Computed values

1. amorphous In-Ga-Zn oxide (In:Ga:Zn = 2:1:2), O atom (bonded to 2 In and 1 Ga; 3.76 Å from the defect) at an O vacancy (charge 0; the missing O was bonded to 1 In, 1 Ga and 1 Zn; nearest metals Ga at 1.6 Å, In at 1.6 Å, Zn at 2.0 Å, In at 3.3 Å and Zn at 3.4 Å): r2SCAN meta-GGA (remark: such values missed their lab check; a learned potential made the glass) electric quadrupole coupling constant C_Q of the O-17 nucleus 3.94 MHz, asymmetry parameter of the nuclear quadrupole interaction 0.71
2. amorphous In-Zn oxide (In:Zn = 5:1), O atom (bonded to 4 In at 2.10 to 2.25 Å), defect-free, quenched sample 7: LAK on r2SCAN geometries (remark: such values missed their lab check; a learned potential made the glass) electric quadrupole coupling constant C_Q of the O-17 nucleus 0.74 MHz